{"compound": "clean Si(100)-p(2×2) buckled-dimer surface after addition of 3.4 Cl atoms per nm²", "system": "recoil ejection of Cl from the surface, momentum imparted along the outward normal to the topmost atom, Cl, held to the surface by 1 Cl-Si bond, 1.18 nm² surface cell at 0 K", "method": "DFT (r2SCAN)", "remark": "this method missed its lab check on differences between elements' cohesive energies", "unrelaxed binding energy of Cl (cost of removal as a neutral atom, all atoms fixed) [eV]": 4.07}
{"compound": "bare 4H-SiC(11-20)", "system": "recoil ejection of C from the surface, kick along the outward normal to the C atom, which has 3 C-Si bonds to the surface and is outermost, 1.07 nm² cell at 0 K", "method": "PBEsol on r2SCAN geometries", "remark": "not checked against measurements", "unrelaxed binding energy of C (cost of removal as a neutral atom, all atoms fixed) [eV]": 9.59}
{"compound": "(110)-oriented copper with 8.4 × 10¹⁴ chlorine atoms/cm² added to its bare surface", "system": "recoil ejection of Cl from the surface, outermost surface Cl, 2-fold coordinated to Cu, kicked straight out along the normal, lateral cell area 0.72 nm², 0 K", "method": "r2SCAN+rVV10 on r2SCAN geometries", "remark": "the same calculation in r2SCAN missed its lab check on differences between elements' cohesive energies", "unrelaxed binding energy of Cl (cost of removal as a neutral atom, all atoms fixed) [eV]": 3.70}
{"compound": "β-Si3N4(0001) with 6.0 F and 6.0 NH per nm²", "system": "recoil ejection of SiF from the surface, kick 25° from the outward normal at a random open azimuth to the group SiF as a whole, which has 3 Si-N bonds to the surface and whose Si lies 1.28 Å below the highest atom, 1.50 nm² cell at 0 K", "method": "RPBE on r2SCAN geometries", "remark": "not checked against measurements", "E_removal (neutral SiF to infinite separation, unrelaxed) [eV]": 11.87}
{"compound": "fluorinated α-Al2O3(1-102), with 8.2 terminal F and 8.2 bridging F per nm²", "system": "recoil ejection of F from the surface, F recoil perpendicular to and away from the surface, site 0.01 Å below the outermost atom, 1 F–Al surface bond, cell area 1.22 nm², 0 K", "method": "PBEsol on r2SCAN geometries", "remark": "not checked against measurements", "unrelaxed binding energy of F (cost of removal as a neutral atom, all atoms fixed) [eV]": 7.15}
{"compound": "Si0.5Ge0.5(100)-(2×1), with one H on each dimer atom, then modified (H replaced by F: 1.6 per nm²)", "system": "recoil ejection of SiF from the surface, whole SiF group kicked along the outward surface normal, 3 Si–Ge bonds to the surface, group's Si atom 1.53 Å below the topmost atom, 1.22 nm² cell, 0 K", "method": "r2SCAN+rVV10 on r2SCAN geometries", "remark": "not checked against measurements", "E_removal (neutral SiF to infinite separation, unrelaxed) [eV]": 6.03}
{"compound": "non-crystalline SiO₂ having 1.4 free OH groups per nm² of surface", "system": "recoil ejection of O from the surface, O recoil perpendicular to and away from the surface, site 0.64 Å below the outermost atom, 2 O–Si surface bonds, cell area 1.45 nm², 0 K", "method": "DFT (r2SCAN)", "remark": "not checked against measurements; a learned potential made the glass", "unrelaxed binding energy of O (cost of removal as a neutral atom, all atoms fixed) [eV]": 9.28}
{"compound": "(0001)-oriented ruthenium with 4.0 × 10¹⁴ oxygen atoms/cm² added to its bare surface", "system": "recoil ejection of O from the surface, outermost surface O, 3-fold coordinated to Ru, kicked straight out along the normal, lateral cell area 0.76 nm², 0 K", "method": "RPBE on r2SCAN geometries", "remark": "the same calculation in r2SCAN missed its lab check on differences between elements' cohesive energies", "unrelaxed binding energy of O (cost of removal as a neutral atom, all atoms fixed) [eV]": 5.68}
{"compound": "clean ZrN(100) surface", "system": "recoil ejection of N from the surface, outermost surface N, 5-fold coordinated to Zr, kicked straight out along the normal, lateral cell area 0.84 nm², 0 K", "method": "PBEsol on r2SCAN geometries", "remark": "not checked against measurements", "unrelaxed binding energy of N (cost of removal as a neutral atom, all atoms fixed) [eV]": 9.02}
{"compound": "F/TiN(100) at a coverage of 5.6 atoms/nm² on the initially bare surface", "system": "recoil ejection of F from the surface, momentum imparted along the outward normal to the topmost atom, F, held to the surface by 1 F-Ti bond, 0.71 nm² surface cell at 0 K", "method": "PBEsol on r2SCAN geometries", "remark": "not checked against measurements", "unrelaxed binding energy of F (cost of removal as a neutral atom, all atoms fixed) [eV]": 6.20}
{"compound": "aminated monoclinic HfO2(001), with 3.8 bridging NH2 and 3.8 bridging OH per nm²", "system": "recoil ejection of NH2 from the surface, whole NH₂ group kicked along the outward surface normal, 2 N–Hf bonds to the surface, group's N atom 0.82 Å below the topmost atom, 1.06 nm² cell, 0 K", "method": "RPBE on r2SCAN geometries", "remark": "not checked against measurements", "E_removal (neutral NH₂ to infinite separation, unrelaxed) [eV]": 4.40}
{"compound": "bare AlN(10-10)", "system": "recoil ejection of Al from the surface, kick along the outward normal to the Al atom, which has 3 Al-N bonds to the surface and lies 0.21 Å below the highest atom, 0.93 nm² cell at 0 K", "method": "PBEsol on r2SCAN geometries", "remark": "not checked against measurements", "unrelaxed binding energy of Al (cost of removal as a neutral atom, all atoms fixed) [eV]": 11.94}